Simulation summary

Q: What does r²SCAN give for orthorhombic Fe1 Mo1 V2 in Pmma (remark: doubtful)?
A: The mass per unit volume is 7.829 g/cm³, the average nearest-neighbour interatomic distance is 2.551 Å, the unit-cell edge length a is 4.227 Å, the b is 3.030 Å, the cell parameter along the c axis is 8.402 Å and the average distance between Fe and its 14 nearest neighbours is 2.747 Å.

Q: What does GGA-PBEsol give for orthorhombic Au1 Ba1 Sc1 Te3 (110) in Cmcm (slab thickness = 4.2 Å) (remark: doubtful: the cells may differ in a second way, such as a distortion that only some of them made, so their differences needn't come from the stated change)?
A: The calculated direct gap E_g,dir is 0.535 eV.

Task: estimate the HSE result for the (100) surface of Cu2AlTeSe2 in Cmc21 (17.7 Å film) (remark: doubtful: it includes the strain energy of another functional's geometry).
Answer: surface formation energy 0.25 J/m^2

Task: estimate the LDA result for substitutional tin on the antimony site (Sn_Sb) in cubic Br3 Ca3 Sb1 in Pm-3m (on 1 of 4 sublattice sites) (remark: doubtful: the moment doesn't fit the electron count, so bands are partly filled on this k-mesh).
Answer: M_tot per cell 0.778 μB and largest on-site spin moment 0.130 μB

Q: What does GGA-PBEsol give for trigonal Na9 Ta1 Te12 V2 in P3m1?
A: The volume is 29.8 A^3/atom.

Task: estimate the GGA-PBEsol result for a neutral missing cobalt atom (v_Co) (9-fold site) in hexagonal Co12 Hf2 Si7 in P-6 (42-atom simulation cell, with respect to the elemental phases) (remark: doubtful).
Answer: E_f 2.10 eV

Q: What does rVV10 give for a neutral As vacancy in TeAsI in P21/m (24-atom cell) (remark: doubtful)?
A: The M_tot per cell is 0.397 μB and the largest on-site spin moment is 0.103 μB.

Task: estimate the r²SCAN result for P substituting for Se (site 1 of 4) in CdZn5S2Se4 in P3m1 (1 in 12).
Answer: unit-cell edge length a 3.983 Å, cell parameter along the c axis 19.59 Å, average distance from the dopant site to its 4 nearest neighbors 2.311 Å and per-atom volume change ΔV/V_0 -0.801 %

Task: estimate the r²SCAN result for substitutional lead on the hafnium site (Pb_Hf) in tetragonal Hf1 N2 Sc1 in P4/mmm (on 1 of 8 sublattice sites).
Answer: electronic DOS in a window of about ±0.4 eV centered on the Fermi energy 0.185 states/eV per atom

Task: estimate the HSE result for ilmenite-type ZnGeO3 (10-11) in R-3 (slab thickness = 4.1 Å).
Answer: EA 3.50 eV

Task: estimate the HSEsol result for a neutral tantalum-on-tungsten antisite (Ta_W) (next to 3 Mo and 5 W) in trigonal Mo1 Ta1 W4 in P-3m1 (supercell of 36 atoms).
Answer: electronic DOS in a window of about ±0.4 eV centered on the Fermi energy 0.334 states/eV per atom

Task: estimate the r2SCAN+D3(BJ) result for substitutional phosphorus on the sulfur site (P_S) (site 3 of 5) in a sheet of Mo3 S5 Te1 (on 1 of 15 sublattice sites).
Answer: M_tot per cell 1 μB and largest on-site spin moment 0.211 μB

Task: estimate the GGA-PBEsol result for a (110)-oriented slab of Ir1 Ru1 Sc2 (thickness ≈ 9 Å, Ag substituted for the outermost Ir).
Answer: electron work function 4.20 eV

Q: What does r²SCAN give for substitutional nickel on the palladium site (Ni_Pd) in B2 MnPd (on 1 of 16 sublattice sites)?
A: The electronic DOS in a window of about ±0.4 eV centered on the Fermi energy is 0.480 states/eV per atom, the M_tot per cell is 0.000 μB and the largest on-site spin moment is 4.271 μB.

Q: What does GGA-PBEsol give for the (001) surface of SrRu2Ge2 in Fddd (9.7 Å film)?
A: The electron work function is 3.43 eV.

Q: What does r²SCAN give for monoclinic S1 Sc1 Se1 (100) in P2_1 (slab thickness = 14.7 Å) (remark: doubtful: differences from other cells or methods may come from unequal k-meshes, smearings or other settings)?
A: The surface formation energy is 0.59 J/m^2.

Task: estimate the PET-OMat-S (machine-learned potential) result for hexagonal N1 Sc2 Sn1 in P6_3/mmc (remark: without LO-TO splitting).
Answer: highest optical phonon frequency at Γ 457 cm^-1

Q: What does SevenNet-0 (machine-learned potential) give for substitutional zinc on the manganese site (Zn_Mn) in orthorhombic Au2 Mn1 in Pnma (on 1 of 8 sublattice sites) (remark: doubtful: it relaxed to a cell whose proportions differ from the given one's by over 8%)?
A: The substitutional energy is -0.37 eV.

Task: estimate the r²SCAN result for monoclinic Al8 Nb1 Pt6 in Cm (short dopant–dopant distance).
Answer: minimum distance between the two niobium atoms 2.779 Å

Task: estimate the HSE result for Al substituting for Zn in YZnGe in P63/mmc (1 in 12).
Answer: electronic DOS in a window of about ±0.4 eV centered on the Fermi energy 0.203 states/eV per atom

Task: estimate the WC result for substitutional beryllium (Be_B) (6-fold site) in α-rhombohedral B (x_Be = 8.33%) (remark: doubtful: the moment doesn't fit the electron count, so bands are partly filled on this k-mesh).
Answer: M_tot per cell 0.587 μB and largest on-site spin moment 0.100 μB

Q: What does GGA-PBEsol give for monoclinic Ag3 Au1 Bi4 Cs8 in C2/m?
A: The volume is 42.1 A^3/atom.

Task: estimate the HSE result for the neutral yttrium self-interstitial (Y_i) in tetragonal B1 Co1 N1 Y1 in P4/nmm (supercell of 32 atoms).
Answer: electronic DOS in a window of about ±0.4 eV centered on the Fermi energy 0.194 states/eV per atom

Task: estimate the SevenNet-l3i5 (machine-learned potential) result for orthorhombic Cr1 Ni1 P1 in Pnma (remark: not the ground state).
Answer: volume 11.4 A^3/atom

Q: What does MS-PBEl give for substitutional arsenic on the silicon site (As_Si) in rhombohedral Ca2 Pd3 Si1 in R-3m (on 1 of 4 sublattice sites) (remark: doubtful: it includes the strain energy of another functional's geometry)?
A: The substitutional energy is -0.26 eV.

Q: What does HSE give for substitutional rubidium on the cesium site (Rb_Cs) (site 2 of 2) in tetragonal Cs1 F4 Fe1 in P4/nmm (on 1 of 4 sublattice sites) (remark: not the ground state)?
A: The calculated largest eigenvalue gap in the neighborhood of the Fermi level is 3.692 eV, the calculated energy separation between the highest filled and lowest empty states is 3.692 eV, the M_tot per cell is 20 μB and the largest on-site spin moment is 4.373 μB.

Task: estimate the MACE-MPA-0 (machine-learned potential) result for Zr3Ta2C5 in C2/m.
Answer: volume 12.2 A^3/atom

Task: estimate the r²SCAN result for NiZn13 in C2/m.
Answer: unit-cell edge length a 10.70 Å, b 7.377 Å, cell parameter along the c axis 5.013 Å, mass per unit volume 7.783 g/cm³, average nearest-neighbour interatomic distance 2.525 Å and interaxial angle β in the conventional cell 101.4 degrees

Q: What does HISS give for substitutional cadmium on the titanium site (Cd_Ti) in δ′-Ti2N (on 1 of 20 sublattice sites)?
A: The electronic DOS in a window of about ±0.4 eV centered on the Fermi energy is 0.308 states/eV per atom.

Task: estimate the LAK result for monoclinic As1 Ir1 Te1 (001) in P2_1/c (slab thickness = 12.4 Å).
Answer: E_vac − E_VBM 4.85 eV

Q: What does HISS give for tetragonal Co1 Pd1 V2 in P4/mmm?
A: The electronic DOS in a window of about ±0.4 eV centered on the Fermi energy is 0.609 states/eV per atom.

Task: estimate the r2SCANh result for a neutral missing oxygen atom (v_O) (next to 3 Mg and 1 Ti) in inverse spinel Mg2TiO4 in Imma (supercell of 28 atoms) (remark: doubtful: the moment doesn't fit the electron count, so bands are partly filled on this k-mesh).
Answer: calculated largest eigenvalue gap in the neighborhood of the Fermi level 2.319 eV, calculated energy separation between the highest filled and lowest empty states 0.000 eV, M_tot per cell 1.499 μB and largest on-site spin moment 0.244 μB